First-principles data

| formula | space group | theory | volume [Å³/atom] |
|---|---|---|---|
| BaMo2O4 | Imma | DFT-r2SCAN | 14.4 |
| trigonal AcFeO₆Cl | P312 | SevenNet-0 (machine-learned potential) | 13.4 |